With DFT (r2SCAN), we obtain for Pd replacing vanadium (Pd_V) in vanadium aluminum carbide (V2AlC) (P63/mmc, hexagonal) a local magnetic moment on Pd of 0 μ_B, a relaxation volume of 4.3 Å^3, a minimum Pd-C distance of 2.28 Å, a minimum Pd-Al distance of 2.51 Å and a minimum Pd-V distance of 2.91 Å.